HfN4VZr2 [P4mm], (001)-plane biaxial strain: +1% by GGA-PBE → net spin moment 0.22 Bohr magnetons per atom
BiFeO6Sr2 [I4/mmm] by r²SCAN → net spin moment 0.00 Bohr magnetons per atom
BiO8SbV2 [Imm2] by PBE+U → net spin moment 0.00 Bohr magnetons per atom
AlFeNiO4 [Imma] by PBE+U → net spin moment 0.43 Bohr magnetons per atom [observed: AlFeNiO4 (spinel, Fd-3m): saturation moment per atom 0.0914 μB]
Se4Te4V3W [P3m1] by HSE06 → net spin moment 0.26 Bohr magnetons per atom
AlCoRuTa [Pmmm] by LDA (VWN) → net spin moment 0.12 Bohr magnetons per atom
Ru3Co [Pmm2], on the lattice of Ru3Rh by WC → net spin moment 0.15 Bohr magnetons per atom
NbO4Ru [Cmmm], +2.25% [100]/[010] shear strain by GGA-PBE → net spin moment 0.17 Bohr magnetons per atom